Simulation summary

| Crystal | Symmetry | Case | Method | Remark | Result |
|---|---|---|---|---|---|
| MoO<sub>2</sub>(C<sub>2</sub>H<sub>5</sub>)F(ads) → MoO<sub>2</sub>F(ads) + C<sub>2</sub>H<sub>5</sub>(ads) on Mo(110) | - | - | harmonic transition-state theory on r2SCAN+rVV10//rev-vdW-DF2 | the same calculation in rev-vdW-DF2 missed its lab check on barriers | base-10 logarithm of the forward reaction rate constant in s⁻¹ at 200 °C 8.9; base-10 logarithm of the forward reaction rate constant in s⁻¹ at 300 °C 9.5; base-10 logarithm of the forward reaction rate constant in s⁻¹ at 400 °C 10.0; log₁₀(k_−1/s⁻¹), reverse step, per site with θ = 1 for each reacting adsorbate, T = 300 °C 4.3 |
| MoSi<sub>2</sub> (molybdenum disilicide) | I4/mmm, no. 139 | F incorporated on the Si sublattice | r²SCAN | not checked against measurements | ΔE<sub>f</sub> relative to the most stable F site (Mo-rich limit set by E<sub>f</sub> = 0 for a native defect) 0.00 eV; ΔE<sub>f</sub> relative to the most stable F site (Si-rich limit set by E<sub>f</sub> = 0 for a native defect) 3.79 eV; relative formation energy of F (most stable site = 0) at chemical potentials midway between the two limits 0.00 eV |
| bare (0001) surface of α-Al<sub>2</sub>O<sub>3</sub> | - | etch step Br2(g) → Br (on 1 Al) + Br (on 1 O) (Br2 breaking its Br-Br bond), 1.37 nm² cell | RPBE//r2SCAN+rVV10 | not checked against measurements | energy of adsorption before reaction (negative = favourable) -0.28 eV; reaction energy from separated reactants to product 0.25 eV |
| Si(100)-(2×1), with one H on each dimer atom | - | etch step (*Si)2SiH2 → the surface without it + SiH2(g) (SiH2 leaving; once the site has reacted with 1 H2), 1.18 nm² cell | r2SCAN+rVV10 | this method missed its lab check on barriers; no saddle was found | energy barrier 4.89 eV |